DFT results

[PBEsol+DMFT] orthorhombic RuGa2 in Fddd, orthorhombic: maximum dynamically screened moment of a d shell in the paramagnetic state = 0.000 μ_B, largest instantaneous d-electron local moment = 1.460 μ_B
[PBEsol+DMFT] tetragonal Fe4NiGa5 in P4/mmm, tetragonal: maximum dynamically screened moment of a d shell in the paramagnetic state = 0.812 μ_B, largest instantaneous d-electron local moment = 1.858 μ_B, quasi-particle mass in units of the bare band mass = 1.838
[PBEsol+DMFT] rhombohedral MnFe2Al4 in R-3m, rhombohedral, at 10 GPa: maximum dynamically screened moment of a d shell in the paramagnetic state = 2.819 μ_B, largest instantaneous d-electron local moment = 3.099 μ_B
[PBEsol+DMFT] ZrMoSi in P-62m: maximum dynamically screened moment of a d shell in the paramagnetic state = 0.273 μ_B, largest instantaneous d-electron local moment = 1.778 μ_B, quasi-particle mass in units of the bare band mass = 1.143
[PBEsol+DMFT] tetragonal HfFePd6 in P4/mmm, tetragonal, (001)-plane biaxial strain: -1.6%: maximum dynamically screened moment of a d shell in the paramagnetic state = 3.004 μ_B, largest instantaneous d-electron local moment = 3.106 μ_B
[PBEsol+DMFT] cubic Cr3Si in Fm-3m, cubic: maximum dynamically screened moment of a d shell in the paramagnetic state = 0.633 μ_B, largest instantaneous d-electron local moment = 2.112 μ_B, quasi-particle mass in units of the bare band mass = 1.630
[PBEsol+DMFT] FeCo2Ni2 in R3m, +0.75% biaxial strain in the (0001) plane: maximum dynamically screened moment of a d shell in the paramagnetic state = 1.609 μ_B, largest instantaneous d-electron local moment = 2.303 μ_B, quasi-particle mass in units of the bare band mass = 2.499
[PBEsol+DMFT] orthorhombic Zr2NiAu in Pmc21, orthorhombic: maximum dynamically screened moment of a d shell in the paramagnetic state = 0.073 μ_B, largest instantaneous d-electron local moment = 1.050 μ_B, quasi-particle mass in units of the bare band mass = 1.067